First-principles data

Task: estimate the PET-OMat-S (machine-learned potential) result for the (001) surface of PtSn4 (space group Ccce) (9.6 Å film).
Answer: surface energy 0.55 J/m²

Q: What does revPBE give for a (111)-oriented surface of Ti<sub>3</sub>Sn (space group Pm-3m, #221) (4.8 Å film) (remark: doubtful: it includes the strain energy of another functional's geometry)?
A: The surface energy is 1.40 J/m².

Q: What does EAM (force field) give for the (100) surface of NiFe (space group C2/m) (8.2 Å film)?
A: The surface energy is 1.55 J/m².

Task: estimate the GGA-PBE result for the (100) surface of matlockite-type BaFI (space group P4/nmm) (9.2 Å film).
Answer: surface energy 0.35 J/m²

Task: estimate the LDA result for the (111) surface of L12 MgAg3 (space group Pm-3m) (9.4 Å film) (remark: doubtful: it includes the strain energy of another functional's geometry).
Answer: surface energy 1.15 J/m²

Task: estimate the GGA-PBEsol result for a (010)-oriented surface of GeSiN<sub>2</sub>O (space group Cc, #9) (5.6 Å film).
Answer: surface energy 1.90 J/m²

Task: estimate the PBE+SOC result for a (10-10)-oriented surface of PbSn<sub>2</sub>SSe<sub>2</sub> (space group P-3m1, #164) (14.5 Å film) (remark: doubtful: it includes the strain energy of another functional's geometry).
Answer: surface energy 0.26 J/m²

Task: estimate the PET-OMat-S (machine-learned potential) result for a (110)-oriented surface of rock-salt hafnium carbide (space group Fm-3m, #225) (8.2 Å film).
Answer: surface energy 3.38 J/m²
In the lab, HfC (phase not stated) shows a mean surface energy of 1.825 J/m² (1773 K, multiphase equilibrium).

Q: What does PET-OMAD-S (machine-learned potential) give for the (11-20) surface of Ga2NAs (space group P3m1) (3.6 Å film)?
A: The surface energy is 0.16 J/m².

Q: What does MACE-MPA-0+D3(BJ) (machine-learned potential) give for a (001)-oriented surface of YNbO<sub>4</sub> (yttrium niobate) (space group P2/c, #13) (10.5 Å film)?
A: The surface energy is 1.15 J/m².

Q: What does PET-OMAD-S (machine-learned potential) give for a (101)-oriented surface of Re<sub>2</sub>B (space group I4/mcm, #140) (8.7 Å film)?
A: The surface energy is 3.38 J/m².

Task: estimate the vdW-DF result for a (110)-oriented surface of B1 titanium carbide (10.7 Å film) (remark: doubtful: it includes the strain energy of another functional's geometry).
Answer: surface energy 3.56 J/m²
Experimentally, TiC (Fm-3m) has a mean surface energy of 1.19 J/m² (polycrystal).

Task: estimate the GGA-PBEsol result for a (010)-oriented surface of orthorhombic magnesium germanium nitride (space group Pna2<sub>1</sub>, #33) (6.6 Å film).
Answer: surface energy 1.78 J/m²

Task: estimate the GGA-PBE result for a (11-20)-oriented surface of LaYO<sub>3</sub> (lanthanum yttrium oxide) (space group P-3m1, #164) (7.6 Å film) (remark: doubtful: it includes the strain energy of another functional's geometry).
Answer: surface energy 1.15 J/m²

Q: What does GGA-PBEsol give for a (111)-oriented surface of cuprite (copper(I) oxide) (4.9 Å film)?
A: The surface energy is 0.92 J/m².

Q: What does SevenNet-0 (machine-learned potential) give for a (010)-oriented surface of VW (space group Cmmm, #65) (6.6 Å film)?
A: The surface energy is 4.13 J/m².

Task: estimate the GGA-PBE result for a (11-20)-oriented surface of AgCrSe<sub>2</sub> (silver chromium diselenide) (space group R3m, #160) (5.6 Å film).
Answer: surface energy 0.47 J/m²

Task: estimate the PET-OMat-S (machine-learned potential) result for a (101)-oriented surface of RuNiSi<sub>4</sub> (space group P4/mmm, #123) (6.4 Å film).
Answer: surface energy 1.12 J/m²

Q: What does r2SCAN+D3(BJ) give for a (11-20)-oriented surface of Al<sub>2</sub>PAs (space group P3m1, #156) (7.9 Å film) (remark: doubtful: it includes the strain energy of another functional's geometry)?
A: The surface energy is 0.97 J/m².

Task: estimate the PBE+D3(BJ) result for a (100)-oriented surface of CaZn<sub>2</sub>Ge<sub>2</sub> (space group P4/nmm, #129) (8.5 Å film) (remark: doubtful: it includes the strain energy of another functional's geometry).
Answer: surface energy 1.07 J/m²

Task: estimate the PET-OMat-S (machine-learned potential) result for a (001)-oriented surface of Co (cobalt) (space group Fm-3m, #225) (3.5 Å film).
Answer: surface energy 2.59 J/m²
In the lab, Co (Fm-3m) shows a mean surface energy of 2.282 J/m² (high temperature, near melting point).

Q: What does PET-OMat-S (machine-learned potential) give for a (110)-oriented surface of B2 TiRu (space group Pm-3m, #221) (10.8 Å film)?
A: The surface energy is 2.52 J/m².

Task: estimate the GGA-PBE result for a (001)-oriented surface of rock-salt scandium antimonide (14.7 Å film).
Answer: surface energy 0.53 J/m²

Task: estimate the GGA-PBEsol result for a (11-20)-oriented surface of WSiC<sub>2</sub> (space group P3m1, #156) (9.3 Å film) (remark: doubtful: it includes the strain energy of another functional's geometry).
Answer: surface energy 2.24 J/m²

Q: What does GGA-PBE give for a (100)-oriented surface of CrB-type yttrium monosilicide (4.3 Å film)?
A: The surface energy is 1.55 J/m².

Q: What does MACE-MPA-0 (machine-learned potential) give for a (001)-oriented surface of ε-Ag<sub>3</sub>Sn (space group Pmmn, #59) (15.8 Å film)?
A: The surface energy is 0.55 J/m².

Task: estimate the GGA-PBEsol result for a (010)-oriented surface of InAlBi<sub>2</sub> (space group Amm2, #38) (9.1 Å film).
Answer: surface energy 0.47 J/m²

Task: estimate the LDA result for the (11-20) surface of Na3LiS4 (space group P-6m2) (10.8 Å film) (remark: doubtful: it includes the strain energy of another functional's geometry).
Answer: surface energy 0.48 J/m²

Q: What does EAM (force field) give for a (10-10)-oriented surface of TaAl (space group R-3m, #166) (6.8 Å film)?
A: The surface energy is 1.42 J/m².

Q: What does GGA-PBE give for a (001)-oriented surface of rock-salt cesium chloride (14.2 Å film)?
A: The surface energy is 0.09 J/m².

Task: estimate the GGA-PBE result for the (11-20) surface of MgBe3O4 (space group P3m1) (4.3 Å film).
Answer: surface energy 0.84 J/m²

Q: What does GGA-PBEsol give for a (11-20)-oriented surface of InGaAsSb (space group P3m1, #156) (4.3 Å film) (remark: doubtful: it includes the strain energy of another functional's geometry)?
A: The surface energy is 0.35 J/m².